Formula & Case & Functional & Remark & Result \\
\hline
Si_3≡Si• defect near the interface of the HfO$_2$/SiO$_2$/Si(001) stack & 0.6 Å into the Si from interface 4, the lower (001) face of Si against SiO2, total charge 0, reaction: Si• + NH3 → Si-NH2 + H & LC-ωPBE + transition-state theory with a kT/h prefactor & one path at one site in one model; the bonds that change differ from those named; the released atom ends up bonded, not free; not checked against measurements & log10 of the zero-point-corrected forward rate per second (at 125 °C) -2.1; log10 of the zero-point-corrected forward rate per second (at 400 °C) 4.2 \\
a regular Si-Si bond near the interface of SiO2 on Si(001) & 0.2 Å into the amorphous SiO2 from interface 2, total charge 0, reaction: Si-Si + HF → Si-F + H-Si & RPBE + transition-state theory with a kT/h prefactor & one path at one site in one model; not checked against measurements & log10 of the zero-point-corrected forward rate per second (at 125 °C) 4.9; log10 of the zero-point-corrected forward rate per second (at 400 °C) 8.4; log10 of the zero-point-corrected reverse rate per second (at 125 °C) -9.9; log10 of the zero-point-corrected reverse rate per second (at 400 °C) -0.4 \\
regular Si-N bond near the interface of nitrided SiO2 on the polar faces of 4H-SiC & 0.3 Å into the amorphous SiO2 from interface 1, the Si face, (0001), of 4H-SiC against nitrided SiO2, total charge 0, reaction: Si-N + H2 → Si-H + H-N & r2SCAN+rVV10 + transition-state theory with a kT/h prefactor & one path at one site in one model; more than one step, with one saddle converged; not checked against measurements & log10 of the zero-point-corrected forward rate per second (at 125 °C) -12.4; log10 of the zero-point-corrected forward rate per second (at 400 °C) -1.8; log10 of the zero-point-corrected reverse rate per second (at 125 °C) -0.9; log10 of the zero-point-corrected reverse rate per second (at 400 °C) 5.0 \\
V_O defect in the interface region of a-SiO$_2$ on a-InGaZnO$_4$, interface model 2 & 1.2 Å into the amorphous InGaZnO4 from interface 1, total charge +1, reaction: H in the O vacancy → the vacancy + H on a nearby anion & r2SCAN + transition-state theory with a kT/h prefactor & one path at one site in one model; not checked against measurements & log10 of the zero-point-corrected forward rate per second (at 125 °C) -3.4; log10 of the zero-point-corrected forward rate per second (at 400 °C) 3.5 \\
Si•(Si₂O) dangling bond near the SiO$_2$/Si$_{0.75}$Ge$_{0.25}$(001) interface with the Si$_{0.75}$Ge$_{0.25}$ held to the Si in-plane lattice & 0.7 Å into the Si0.75Ge0.25 from interface 2, total charge +1, reaction: among the atoms of Si-H + H on an anion, a step that breaks O-H and forms H-H & HISS + transition-state theory with a kT/h prefactor & one path at one site in one model; a more direct path may be much lower; the H2 is bound to the site; the same calculation in HSE06 missed its lab check & log10 of the zero-point-corrected forward rate per second (at 125 °C) 10.9; log10 of the zero-point-corrected forward rate per second (at 400 °C) 11.9 \\
V_O near the Al$_2$O$_3$/In$_{0.5}$Ga$_{0.5}$As(001) interface (As-terminated In$_{0.5}$Ga$_{0.5}$As) & 5.2 Å into the amorphous Al2O3 from interface 1, the upper As-terminated (001) face of In0.5Ga0.5As against Al2O3, total charge +1, reaction: H in the O vacancy → the vacancy + H on a nearby anion & HISS + transition-state theory with a kT/h prefactor & one path at one site in one model; not checked against measurements & log10 of the zero-point-corrected forward rate per second (at 125 °C) -30.3; log10 of the zero-point-corrected forward rate per second (at 400 °C) -12.4 \\
near-interface Si dangling bond with three N back-bonds at Si$_3$N$_4$ on both polar faces of GaN & 5.1 Å into the amorphous Si3N4 from interface 2, the N face, (000-1), of GaN against Si3N4, total charge 0, reaction: Si• + H2 → Si-H + H & r2SCAN+rVV10 + transition-state theory with a kT/h prefactor & one path at one site in one model; not checked against measurements & log10 of the zero-point-corrected forward rate per second (at 125 °C) 9.7; log10 of the zero-point-corrected forward rate per second (at 400 °C) 11.2 \\